DFT results

formula; case; theory; remark; change in peak tensile stress relative to the pristine grain boundary [%]
bcc W Σ9(114)[1-10] STGB (interstitial B at the boundary); coverage of 1 B per 0.21 nm² of grain boundary, strained in tension perpendicular to the boundary at 0 K without Poisson contraction, 34-site bicrystal supercell with a smallest lateral dimension of 4.5 Å and boundaries separated by 13 Å; RPBE; not checked against measurements; 36.6
Si substituting for Mo at the Σ3 (111)[1-10] symmetric tilt grain boundary in bcc Mo; one Si atom per 0.17 nm² of boundary, pulled along its normal at 0 K with the lateral lattice held, 30-site bicrystal 4.5 Å across at its narrowest with boundaries 14 Å apart; DFT (r2SCAN); not checked against measurements; -24.5
substitutionally Hg-doped Σ5 (210)[001] symmetric tilt GB in fcc Al; coverage of 1 Hg per 0.18 nm² of grain boundary, strained in tension perpendicular to the boundary at 0 K without Poisson contraction, 32-site bicrystal supercell with a smallest lateral dimension of 4.0 Å and boundaries separated by 15 Å; DFT (r2SCAN); not checked against measurements; -38.8